{"formula": "BaSrO8", "sg": "P2/m", "case": "2 + 2 superlattice", "xc": "SCAN+rVV10", "remark": "doubtful: the cells may differ in a second way, such as a distortion that only some of them made, so their differences needn't come from the stated change", "N(E) within ~0.4 eV of EF [states/eV per atom]": 0.786}
{"formula": "Cu3 Ni3 Ti4", "sg": "No. 67", "case": "2 + 2 superlattice", "xc": "HSEsol", "calculated bandgap energy [eV]": 0.00}
{"formula": "Au1 Cu1 Fe1 Pt1", "sg": "No. 119", "xc": "MS1", "magnetic moment per atom [μB/atom]": 0.94}
{"formula": "Bi1 Co1 Ga2 La1", "sg": "No. 123", "xc": "DFT-LDA", "ΔHf [eV per atom]": -0.46}
{"formula": "TaNbMo6", "sg": "P4/mmm", "case": "1 + 1 superlattice", "xc": "DFT-LDA", "N(E) within ~0.4 eV of EF [states/eV per atom]": 0.530}
{"formula": "Ca2LaScCu2Se6", "sg": "P-1", "case": "2 + 2 superlattice", "xc": "PET-OMat-S (machine-learned potential)", "average volume per atom [Å3/atom]": 24.4}
{"formula": "Fe1 Pt1 Rh1", "sg": "No. 107", "xc": "PBEsol+DMFT", "remark": "not the ground state", "largest long-lived d-shell local moment in the paramagnetic state [Bohr magnetons]": 2.242, "maximum equal-time d-shell moment [Bohr magnetons]": 2.635}
{"formula": "Cu6 In1 Sn1", "sg": "No. 187", "case": "1 + 1 superlattice", "xc": "GGA-PBEsol", "ΔHf [eV per atom]": -0.02}
{"formula": "Li1 Sm1 Te2", "sg": "No. 166", "xc": "GGA-PBEsol", "crystal density [g/cc]": 5.996, "average nearest-neighbor distance [Å]": 3.034, "lattice parameter a [Å]": 4.403, "lattice parameter c [Å]": 20.42, "average distance between Li and its 6 nearest neighbours [Å]": 3.009}
{"formula": "As2 Cr1 Mn1", "sg": "No. 31", "xc": "DFT-LDA", "N(E) within ~0.4 eV of EF [states/eV per atom]": 0.665, "spin polarisation near the Fermi level [%]": -15.22, "largest atomic spin magnetic moment [Bohr magnetons]": 2.374}
{"formula": "As1 Ga1 In1 N1", "sg": "No. 156", "xc": "GGA-PBEsol", "average volume per atom [Å3/atom]": 18.9}
{"formula": "Ga1 Rh1 Zn2", "sg": "No. 11", "xc": "r²SCAN", "N(E) within ~0.4 eV of EF [states/eV per atom]": 0.328}
{"formula": "Ag1 Ba1 Bi1 Pd1 Sb1", "sg": "No. 129", "case": "1 + 1 superlattice", "xc": "r²SCAN", "ΔHf [eV per atom]": -0.69}
{"formula": "O8 Si2 Ti1 W1", "sg": "No. 44", "case": "1 + 1 superlattice", "xc": "GGA-PBEsol", "magnetic moment per atom [μB/atom]": 0.03}
{"formula": "Al2 Cu1 Ru1", "sg": "No. 123", "case": "1 + 1 superlattice", "xc": "PET-OMat-S (machine-learned potential)", "average volume per atom [Å3/atom]": 13.4}
{"formula": "Cd3 Mg3 S2 Te4", "sg": "No. 8", "xc": "HSE", "average distance between S and its 4 nearest neighbours [Å]": 2.542}